First-principles data

Compound; Symmetry; Functional; Wavelength (dip in reflectance) [nm]; Reflectance (dip in reflectance) [%]
CuGa3; Immm; r²SCAN; 660; 72